First-principles data

Q: What does HSE06+D3(BJ) give for TiSTe (P-6m2)?
A: The calculated E<sub>gap</sub> is 0.00 eV.

Task: estimate the HSE06 result for BaCaAuAs (F-43m) (on the lattice of BaCaAuSb).
Answer: calculated E<sub>gap</sub> 0.86 eV

Task: estimate the HSE06 result for Rb<sub>2</sub>NbSeI<sub>2</sub>Br<sub>3</sub> (Fmm2).
Answer: calculated E<sub>gap</sub> 1.85 eV

Task: estimate the HSE06 result for HgPbS (P3m1).
Answer: calculated E<sub>gap</sub> 0.35 eV

Q: What does PBEsol give for LaRh<sub>2</sub>Ge<sub>2</sub> (I4/mmm)?
A: The calculated E<sub>gap</sub> is 0.00 eV.

Task: estimate the r2SCAN result for Al<sub>3</sub>P<sub>2</sub>As (I-4m2).
Answer: calculated E<sub>gap</sub> 1.82 eV

Q: What does HSE06 give for Mn<sub>3</sub>Sn<sub>2</sub>Al (Cmmm) (remark: not the ground state)?
A: The calculated E<sub>gap</sub> is 0.00 eV.

Q: What does DD-RSH-CAM give for AsOF (P-1) (at 2 GPa)?
A: The calculated E<sub>gap</sub> is 6.21 eV.